{"compound": "monoclinic HfO2", "space_group": "P21/c", "system": "C on O's site next to interstitial H, on the O site with 4 Hf neighbours at a mean 2.20 Å, net spin 1 μB at charge -2 and 0 μB at charge -3", "method": "r²SCAN", "remark": "one charge is never the lowest (negative U); the pair isn't bound at some charges; this method missed its lab check", "(−3/−2) charge transition level above the VBM [eV]": 2.44, "(−3/−2) charge transition level below the CBM [eV]": 2.14}
{"compound": "adsorbate-free Si(001)-(2x1)", "system": "band of the wag of PH2 bonded to Si (one mode per cell) at the reacting site after the step PH3(g) → PH2* + H* (at the two atoms of one dimer (bare Si and bare Si)), cell covering 2.4 square nanometres", "method": "rev-vdW-DF2", "remark": "the product may have lower forms", "harmonic frequency [cm-1]": 630}